InGaAl3P5 (Imm2, orthorhombic), under biaxial strain of +1% in the (001) plane; r²SCAN+D3(BJ)-ATM; min. optical phonon freq. at Γ (imag. as negative): 69.11 cm-1; relative permittivity ε_r (electronic contribution, averaged over directions): 8.143; n_avg (long-wavelength limit, mean over directions): 2.854